First-principles data

Crystal	Symmetry	Method	Remark	Result
U6Ni	I4/mcm	DFT (r2SCAN)	-	density of states at the Fermi level 1.78 per eV per atom
La2ZnSi	P21/m	DFT (r2SCAN)	-	C44 45.2 GPa; C55 24.3 GPa; C66 22.6 GPa; C15 3.5 GPa; C25 0.9 GPa; C35 2.0 GPa
Ca4Nb2O9	P21/c	r²SCAN shifted to the HSE06 gap	-	refractive index along a* (λ = 589 nm) 2.07; refractive index at 589 nm for light polarized along c 2.09; refractive index nb at 589 nm 2.11
Cr2ZrSe4	C2/m	DFT (r2SCAN)	metallic, and in good metals electrons carry most of the heat	ratio of bulk to shear moduli (K/G) 1.88; longitudinal speed of sound 4.58 km s⁻¹; transverse acoustic velocity 2.56 km s⁻¹; average sound velocity 2.85 km s⁻¹; Debye temperature (ΘD) 305 K; amorphous limit of the lattice thermal conductivity 0.70 W/mK